Computed values

| crystal | space group | functional | heat of formation [eV/atom] |
|---|---|---|---|
| monoclinic Bi3AuO6 | #10 | r2SCAN meta-GGA | -1.02 |
| tetragonal Li6MoN4 | #137 | r2SCAN meta-GGA | -0.86 |
| monoclinic La2MnGaO6 | #14 | r²SCAN+U | -3.02 |
| CaAgBi | P63mc | r²SCAN+rVV10 | -0.65 |
| orthorhombic Bi3NF6 | #57 | r2SCAN meta-GGA | -2.02 |
| monoclinic Ti2V3C4 | #12 | r2SCAN meta-GGA | -0.74 |
| tetragonal Cu2MnSnTe4 | #121 | r²SCAN+rVV10 | -0.24 |
| monoclinic K2NaBP2 | #12 | r²SCAN+rVV10 | -0.53 |
| monoclinic Ca3Co2O6 | #15 | r²SCAN+U | -2.36 |
| rhombohedral Ba4IrO6 | #167 | r2SCAN meta-GGA | -2.38 |
| triclinic Rb2Mg(H2P2O7)2·2H2O | #2 | r2SCAN meta-GGA | -1.98 |
| monoclinic SrPd2S4 | #11 | r2SCAN meta-GGA | -0.95 |